First-principles data

clean (100) surface of TiN, reaction [C6H5O3P]H* + MoCl5 → [C6H5O3P]MoCl4* + HCl at a full inhibitor layer of phenylphosphonic acid (bound by PhPO3H2 → PC6H6O3* + ½ H2; 4.5 per nm²), less one molecule per cell,, at a gas pressure of 10 Pa, in a 1.78 nm² simulation cell by transition-state theory on rev-vdW-DF2//r²SCAN+rVV10 (remark: not checked against measurements; an unconfirmed saddle; each molecule is taken to wait as the bound ion; the adsorbed precursor is ionized, so this holds only at about one per cell; with estimated vibrations) → log10 of the net rate per site in s⁻¹ at 250 °C, ignoring competing reactions -11.0, log10 of the net rate per site in s⁻¹ at 400 °C, ignoring competing reactions -7.6, log10 of the net rate per site in s⁻¹ at 550 °C, ignoring competing reactions -6.6
amorphous Al2O3 film surface with an areal OH density of 7.2/nm², reaction [C6H5N]H* + MoO2(acac)2 → [C6H5N]MoO2(acac)* + Hacac (MoO2(acac)2 = bis(acetylacetonato)dioxomolybdenum) at a full inhibitor layer of aniline (bound by aniline + OH* → C6H6N* + H2O; 4.5 per nm²), at a gas pressure of 10 Pa, in a 1.11 nm² simulation cell by transition-state theory on r²SCAN+rVV10 (remark: not checked against measurements; crowded by its periodic images; from a constrained structure, not a true saddle; one patch of a glass that a learned potential made; the final products' energy is unknown; the slab has a lower form; with estimated vibrations) → log10 of the net rate per site in s⁻¹ at 150 °C, ignoring competing reactions -51.2, log10 of the net rate per site in s⁻¹ at 250 °C, ignoring competing reactions -42.3, log10 of the net rate per site in s⁻¹ at 350 °C, ignoring competing reactions -36.2
amorphous SiO2 film surface with an areal OH density of 4.1/nm², reaction O-[C6H15Si]* + HfCl4 → O-HfCl3* + [C6H15Si]Cl at a full inhibitor layer of (tert-butyl)(dimethylamino)dimethylsilane (bound by SiMe2(tBu)(NMe2) + H* → SiC6H15* + C2H7N; 2.1 per nm²), less one molecule per cell,, at a gas pressure of 10 Pa, in a 1.45 nm² simulation cell by transition-state theory on rev-vdW-DF2//r²SCAN+rVV10 (remark: not checked against measurements; one patch of a glass that a learned potential made; the slab has a lower form; with estimated vibrations) → log10 of the net rate per site in s⁻¹ at 150 °C, ignoring competing reactions -15.0, log10 of the net rate per site in s⁻¹ at 250 °C, ignoring competing reactions -12.4, log10 of the net rate per site in s⁻¹ at 350 °C, ignoring competing reactions -10.5
bare Cu(111), reaction Ru(acac)2(CO)2 → Ru(acac)(CO)2* + acac* (Ru(acac)2(CO)2 = bis(acetylacetonato)dicarbonylruthenium) at a full inhibitor layer of butanethiol (bound by BuSH → C4H9S* + ½ H2; 6.1 per nm²), 1.48 nm² cell, gas at 10 Pa by transition-state theory on rev-vdW-DF2//r²SCAN+rVV10 (remark: not checked against measurements; a surface atom is drawn up, over an unknown barrier; from a constrained structure, not a true saddle; its electronic state is in doubt; the final products' energy is unknown; with estimated vibrations) → log10 of the net rate per site in s⁻¹ at 150 °C, ignoring competing reactions -31.5, log10 of the net rate per site in s⁻¹ at 250 °C, ignoring competing reactions -25.9, log10 of the net rate per site in s⁻¹ at 350 °C, ignoring competing reactions -22.1
amorphous HfO2 film surface with an areal OH density of 6.7/nm², reaction LaCp3 → La(C5H5)2* + C5H5* (LaCp3 = tris(cyclopentadienyl)lanthanum), at a gas pressure of 10 Pa, in a 1.19 nm² simulation cell by transition-state theory on HSE06-D3(BJ)//r²SCAN+rVV10 (remark: r2SCAN+rVV10 missed its lab check on sticking probabilities; one patch of a glass that a learned potential made; the product can fall back, so it assumes a further step that takes 1 s; with estimated vibrations) → log10 of the net rate per site in s⁻¹ at 150 °C, ignoring competing reactions -1.0, log10 of the net rate per site in s⁻¹ at 250 °C, ignoring competing reactions -0.9, log10 of the net rate per site in s⁻¹ at 350 °C, ignoring competing reactions -1.4, log10 of the net rate per site in s⁻¹ at 450 °C, ignoring competing reactions -3.2
bare Ru(0001), reaction [C6H17N2Si]* + HfCp2Me2 → Me* + [C6H17N2Si]Hf(C5H5)2Me* (HfCp2Me2 = bis(cyclopentadienyl)dimethylhafnium) at a full inhibitor layer of bis(dimethylamino)dimethylsilane (bound by SiMe2(NMe2)2 → SiC6H17N2* + ½ H2; 1.9 per nm²), 1.57 nm² cell, gas at 10 Pa by transition-state theory on optB88-vdW//r²SCAN+rVV10 (remark: not checked against measurements; an unconfirmed saddle; with estimated vibrations) → log10 of the net rate per site in s⁻¹ at 150 °C, ignoring competing reactions -19.4, log10 of the net rate per site in s⁻¹ at 250 °C, ignoring competing reactions -16.4, log10 of the net rate per site in s⁻¹ at 350 °C, ignoring competing reactions -15.4
Co (0001), bare, reaction C4H7O* → C3H7* + CO* at a full inhibitor layer of butanal (bound by butanal → C4H7O* + ½ H2; 6.1 per nm²), surface cell area 1.47 nm² by transition-state theory on r²SCAN+rVV10 (remark: this method missed its lab check on layers' densities and losses; the product can fall back, so it assumes a further step that takes 1 s; the products may lie far above their lowest places; with estimated vibrations) → log10 of the net rate per site in s⁻¹ at 150 °C, ignoring competing reactions -5.3, log10 of the net rate per site in s⁻¹ at 250 °C, ignoring competing reactions -4.3, log10 of the net rate per site in s⁻¹ at 350 °C, ignoring competing reactions -3.6, log10 of the net rate per site in s⁻¹ at 450 °C, ignoring competing reactions -3.1
W (110), bare, reaction Ru(tmm)(CO)3 → C7H5O3Ru* + H* (by C-H scission; Ru(tmm)(CO)3 = tricarbonyl(trimethylenemethane)ruthenium) at a full inhibitor layer of pyridine (bound by pyridine → C5H4N* + ½ H2; 4.7 per nm²), less one molecule per cell,, at a gas pressure of 10 Pa, in a 1.48 nm² simulation cell by transition-state theory on r²SCAN+rVV10 (remark: not checked against measurements; assumes that the H is carried off; the inhibitors move aside, over an unknown barrier; the top may be a constrained point on the way into the layer; with estimated vibrations) → log10 of the net rate per site in s⁻¹ at 150 °C, ignoring competing reactions 0.4, log10 of the net rate per site in s⁻¹ at 250 °C, ignoring competing reactions -0.3, log10 of the net rate per site in s⁻¹ at 350 °C, ignoring competing reactions -0.8